compound & system & functional & remark & areal density of contacts from the film's O to the electrode's Pd [per nm²] & shortest length of contacts from the film's O to the electrode's Pd [Å] & mean length of contacts from the film's O to the electrode's Pd [Å] & areal density of contacts from the film's Ti to the electrode's Pd [per nm²] & shortest length of contacts from the film's Ti to the electrode's Pd [Å] & mean length of contacts from the film's Ti to the electrode's Pd [Å] \\
\hline
tetragonal P4mm BaTiO$_{3}$ (001) grown on a SrO-terminated SrRuO$_{3}$(001) bottom electrode and capped with a Pd(001) top electrode, in short circuit & 17 cation planes thick, ending in TiO2, cubic perovskite SrRuO3 and fcc Pd strained to fit the film, abrupt single-domain model, polarized away from the top interface, at the interface that the polarization points away from & r2SCAN+rVV10 & not checked against measurements & 12.7 & 2.12 & 2.12 & 25.4 & 2.97 & 2.97 \\